| Compound | Case | Functional | Remark | Result |
|---|---|---|---|---|
| acetic acid adsorbed on Si(100)-(2×1), with one F on each dimer atom | coverage 0.85 per nm², intact | r2SCAN+rVV10 | at best metastable, as a reacted form is lower in r2SCAN+rVV10 | shortest hydrogen bond donated by the adsorbate's O-H group, H···F distance 1.80 Å; largest C-O bond length change upon adsorption -0.032 Å; largest O-H bond length change upon adsorption 0.008 Å; largest C-C bond length change upon adsorption -0.007 Å |
| Co(acac)2 adsorbed on α-cristobalite SiO2(101) with 4.9 single silanols per nm² | coverage 0.61 per nm², intact | r2SCAN+rVV10 | - | shortest O-H···O hydrogen bond length, from surface H to acceptor O 1.65 Å; largest C-O bond length change upon adsorption 0.021 Å; largest Co-O bond length change upon adsorption 0.020 Å; largest C-C bond length change upon adsorption -0.011 Å |
| 4-methylamino-3-penten-2-one adsorbed on hydroxylated α-Al2O3(0001), with 15.3 bridging OH per nm² | coverage 0.73 per nm², intact | r2SCAN+rVV10 | - | shortest O-H···O hydrogen bond length, from surface H to acceptor O 1.87 Å |
| HF adsorbed on β-Si3N4(0001) with 6.0 Si-H and 6.0 NH per nm² | coverage 0.67 per nm², intact | r2SCAN+rVV10 | - | shortest hydrogen bond donated by the adsorbate's F-H group, H···N distance 1.64 Å; largest F-H bond length change upon adsorption 0.067 Å |
| HCHO on hydroxylated anatase TiO2(001) with 4.7 terminal OH per nm² | coverage 0.78 per nm², intact | r2SCAN+rVV10 | the real surface's reconstruction is left out; at best metastable, as a reacted form is lower in r2SCAN+rVV10 | shortest O-H···O hydrogen bond length, from surface H to acceptor O 1.63 Å; largest C-O bond length change upon adsorption 0.015 Å; largest C-H bond length change upon adsorption -0.009 Å |
| SiH3(NEt2) adsorbed on TiN(111), with a full layer of NH in the places of the next N | coverage 1.08 per nm², intact | r2SCAN+rVV10 | an idealized termination | shortest N-H···N hydrogen bond length, from surface H to acceptor N 2.22 Å |